DFT results

Q: What does r2SCAN ΔSCF on r2SCAN+rVV10 geometries give for a surface O atom (bonded to 3 In; accepting an H bond from N; 0.5 Å below the adsorbate-free surface's top heavy atom) beside reacted Hf(NMe2)4 (turned into C8H25HfN4 (with H from the slab, on In and O)) on hydroxylated bixbyite In2O3(111) surface with 3.4 bridging OH groups per nm² (adsorption density 0.56 nm⁻²) (remark: its lab check passed, but had no case like this; other products may be lower)?
A: The core-level O 1s binding energy (from the vacuum level of the adsorbate-free surface, calibrated to one measured line) is 533.55 eV, the core-level O 1s binding-energy shift (relative to the substrate's own line) is -0.32 eV, the initial-state part of the O 1s shift (relative to the substrate's own line) is -0.37 eV and the final-state (screening) part of the O 1s shift (relative to the substrate's own line) is 0.05 eV.

Q: What does r2SCAN ΔSCF on r2SCAN+rVV10 geometries give for an O atom (in C5H13AlO; bonded to C and Al, and to Si of the surface) of reacted AlMe2(OiPr) (turned into C5H14AlO2 (with OH from the slab, on Si)) on (OH + H)/Si0.5Ge0.5(100) (Si–OH and Ge–H on each dimer, alternate sides of the row) (adsorption density 0.82 nm⁻²) (remark: its lab check passed, but had no case like this; one random arrangement of the alloy; other products may be lower)?
A: The core-level O 1s binding energy (from the vacuum level of the adsorbate-free surface, calibrated to one measured line) is 536.99 eV.

Q: What does PBEsol ΔSCF on r2SCAN geometries give for an added O atom (bonded to 1 Hf at 2.04 Å and 3 Ti at 2.13 to 2.15 Å; 1.2 Å outside the electrode's outer plane that the polarization points towards) at interstitial O (1.2 Å outside the electrode's outer plane that the polarization points towards) in a stack of orthorhombic Hf0.5Zr0.5O2 sandwiched between two TiN(111) electrodes with 5.6 extra O/nm² (remark: atoms' shifts narrowly missed their lab check; one small model of the interface; the oxide has a head-to-head domain wall; includes a wider rearrangement of the stack; atoms move off their sites; the oxide's binding energies are probably too high)?
A: The core-level O 1s binding energy (from the Fermi level, calibrated to one measured line) is 531.42 eV.

Task: estimate the HSE06 ΔSCF on r2SCAN+rVV10 geometries result for an O atom (in ClMoO2; bonded to Mo, and to In of the surface; one of 2 alike) of the adsorbed product of the step MoO2Cl2 → MoO2Cl* + Cl* on clean InAs(110) surface (adsorption density 0.64 nm⁻²) (remark: its lab check passed, but had no case like this; the product may have lower forms; less sure, as electrons probably drifted into a level that the hole pulls down).
Answer: core-level O 1s binding energy (from the vacuum level of the adsorbate-free surface, calibrated to one measured line) 535.77 eV